Calculated properties

Formula & Symmetry & Functional & Remark & Result \\
\hline
rhombohedral Au3GeSr2 & R-3m & DFT-PBEsol & without LO-TO splitting & ω_max(Γ) 159 cm^-1 \\
monoclinic O8PtSSe & Cm & SCAN & - & theoretical electronic band gap 2.33 eV \\
tetragonal AuGaLaZn2 & I4mm & vdW-DF3-opt1 & doubtful: it includes the strain energy of another functional's geometry & formation energy -0.55 eV/atom \\
trigonal Cu3Sb2Y & P-3m1 & DFT-HSE06 & - & volume per atom 19.3 A^3/atom \\